Simulation summary

Within r²SCAN, an O atom (bonded to 2 In and 2 Zn; 3.58 Å from the defect) at an O vacancy (charge 0; the missing O was bonded to 2 Ga and 2 Zn; nearest metals Ga at 1.4 Å, Zn at 1.6 Å, Zn at 2.3 Å, Ga at 2.4 Å and Zn at 3.5 Å) in amorphous InGaZnO$_4$ (remark: such values missed their lab check; a learned potential made the glass; the sign means little, as η is near 1) is found to have a C_Q(¹⁷O) of -0.87 MHz and a quadrupolar asymmetry parameter η$_Q$ of 0.98.